Computed values

DFT-PBEsol gives B6NP3Sb2 (space group P3m1) a density of states within about 0.4 eV of the Fermi level of 0.059 states/eV per atom.
DFT-PBE gives Ge<sub>2</sub>BiSb<sub>3</sub>Te<sub>8</sub> (space group C222) a density of states within about 0.4 eV of the Fermi level of 0.373 states/eV per atom.
DFT-PBE gives Zr<sub>5</sub>Se<sub>6</sub>Te<sub>4</sub> (space group P3m1) a density of states within about 0.4 eV of the Fermi level of 0.244 states/eV per atom.
DFT-PBE predicts that CrMoB<sub>4</sub> (space group P-6m2) (with the lattice vectors of WMoB<sub>4</sub>) has a density of states within about 0.4 eV of the Fermi level of 0.406 states/eV per atom.
DFT-PBEsol predicts that WP<sub>2</sub> (space group Pa-3) has a density of states within about 0.4 eV of the Fermi level of 1.244 states/eV per atom and an energy relative to the C2/m structure of 830.7 meV/atom.
DFT-PBE predicts that GePdO<sub>2</sub> (space group Imma) has a density of states within about 0.4 eV of the Fermi level of 0.168 states/eV per atom and a highest zone-centre vibration of the computed cell of 586.3 cm⁻¹.
DFT (LDA) predicts that GaAlBP3 (space group Cm) has a density of states within about 0.4 eV of the Fermi level of 0.185 states/eV per atom.
vdW-DF-C09 gives Ir<sub>3</sub>VO<sub>8</sub> (space group Cmmm) (with the lattice vectors of Nb<sub>3</sub>VO<sub>8</sub>) a density of states within about 0.4 eV of the Fermi level of 0.540 states/eV per atom, a spin polarisation near the Fermi level of 17.32 % and a largest spin moment on one atom of 0.500 μB.
DFT-PBE gives BaSr2Ru3O9 (space group P4/mmm) (-1% uniaxial strain along [100]) a density of states within about 0.4 eV of the Fermi level of 0.529 states/eV per atom, a spin polarisation near the Fermi level of -4.97 % and a largest spin moment on one atom of 1.402 μB.
DFT-PBE gives TiZrSe<sub>3</sub>Te (space group P2<sub>1</sub>/m) a density of states within about 0.4 eV of the Fermi level of 0.313 states/eV per atom.
DFT-PBE predicts that CuZn<sub>5</sub>O<sub>6</sub> (space group P-4m2) has a density of states within about 0.4 eV of the Fermi level of 0.233 states/eV per atom, a spin polarisation near the Fermi level of -56.95 % and a largest spin moment on one atom of 0.573 μB.
DFT-PBE gives TiCrAlC (space group P6<sub>3</sub>mc) a density of states within about 0.4 eV of the Fermi level of 0.547 states/eV per atom.
PBE+D3(BJ) predicts that Nb4SSe7 (space group P3m1) (-3% biaxial strain in the (0001) plane) (remark: doubtful) has a density of states within about 0.4 eV of the Fermi level of 0.679 states/eV per atom.
DFT (LDA) gives HfTiTaN3 (space group P-3m1) (+1.5% biaxial strain in the (0001) plane) a density of states within about 0.4 eV of the Fermi level of 0.386 states/eV per atom and a mean in-plane stress, positive in tension of 6.871 GPa.
DFT-PBE predicts that FeTaSe<sub>4</sub> (space group P-6m2) (NSP calculation) has a density of states within about 0.4 eV of the Fermi level of 0.848 states/eV per atom.
DFT-PBE gives W<sub>3</sub>Mo<sub>3</sub>Co<sub>7</sub> (space group R3m) (uniaxial strain ∥ [0001]: +3%) a density of states within about 0.4 eV of the Fermi level of 1.178 states/eV per atom, a spin polarisation near the Fermi level of -4.54 % and a largest spin moment on one atom of 0.854 μB.
optB88-vdW predicts that TaNb<sub>2</sub>Ru<sub>9</sub> (space group P4/mmm) has a density of states within about 0.4 eV of the Fermi level of 1.109 states/eV per atom.
revPBE predicts that MnS2 (space group Pa-3) has a density of states within about 0.4 eV of the Fermi level of 0.512 states/eV per atom, a spin polarisation near the Fermi level of -94.77 % and a largest spin moment on one atom of 1.077 μB. Experimentally, MnS2 (pyrite, Pa-3) has an ordered moment of 5 μB (for Mn).
DFT-PBEsol predicts that Co<sub>4</sub>NiGe<sub>10</sub> (space group I4/mmm) (with the lattice vectors of Co<sub>4</sub>NiSi<sub>10</sub>) has a density of states within about 0.4 eV of the Fermi level of 0.298 states/eV per atom.
DFT-PBE predicts that TiNb2N3 (space group P-3m1) has a density of states within about 0.4 eV of the Fermi level of 0.465 states/eV per atom.
DFT-PBEsol gives Ru<sub>4</sub>Rh<sub>2</sub>CoIrAl<sub>8</sub> (space group Cmmm) a density of states within about 0.4 eV of the Fermi level of 0.445 states/eV per atom.
DFT-PBE gives Zr<sub>3</sub>AlC<sub>2</sub> (space group P6<sub>3</sub>/mmc) (with the lattice vectors of Ti<sub>3</sub>AlC<sub>2</sub>) a density of states within about 0.4 eV of the Fermi level of 0.425 states/eV per atom.
DFT-PBEsol gives HfVO<sub>4</sub> (space group I4<sub>1</sub>md) a density of states within about 0.4 eV of the Fermi level of 0.357 states/eV per atom, a spin polarisation near the Fermi level of 93.80 % and a largest spin moment on one atom of 0.990 μB.
DFT-PBEsol predicts that Nb<sub>2</sub>CN (space group Imma) has a density of states within about 0.4 eV of the Fermi level of 0.375 states/eV per atom.
AM05 predicts that Mg<sub>10</sub>GeBi (space group C2) has a density of states within about 0.4 eV of the Fermi level of 0.437 states/eV per atom.
DFT-PBE gives V<sub>2</sub>O<sub>3</sub> (space group Pnma) a density of states within about 0.4 eV of the Fermi level of 0.656 states/eV per atom and a spin polarisation near the Fermi level of 66.02 %.
DFT-PBE predicts that Ag<sub>2</sub>InGaTe<sub>4</sub> (space group Ama2) (biaxially strained by +1% in the (001) plane) has a density of states within about 0.4 eV of the Fermi level of 0.203 states/eV per atom, an energy relative to the unstrained cell of 0.742 meV/atom and a mean in-plane stress, positive in tension of 0.348 GPa.
LDA (VWN) gives Se (space group Pmma) a density of states within about 0.4 eV of the Fermi level of 0.495 states/eV per atom.
DFT (LDA) gives NbW<sub>3</sub>Se<sub>8</sub> (space group Pmm2) (-3% biaxial strain parallel to (010), zero out-of-plane strain) (remark: doubtful) a density of states within about 0.4 eV of the Fermi level of 0.291 states/eV per atom.
vdW-DF gives Re1 S8 Ti3 (space group P-6m2) (P = 0.5 GPa) a density of states within about 0.4 eV of the Fermi level of 0.386 states/eV per atom.
DFT-PBEsol predicts that Hf<sub>3</sub>Nb<sub>2</sub>Cr<sub>3</sub>N<sub>8</sub> (space group Pm) has a density of states within about 0.4 eV of the Fermi level of 0.324 states/eV per atom, a spin polarisation near the Fermi level of -10.91 % and a largest spin moment on one atom of 2.005 μB.
DFT (LDA) predicts that WMoAl<sub>10</sub> (space group P312) (P = 12 GPa) has a density of states within about 0.4 eV of the Fermi level of 0.167 states/eV per atom.